Pd₂P₂O₇ [C2/c]
functional: DFT-r2SCAN
rms displacement along one axis at 0 K (Pd): 0.035 Å
rms displacement along one axis at 0 K (P): 0.041 Å
rms displacement along one axis at 0 K (O): 0.058 Å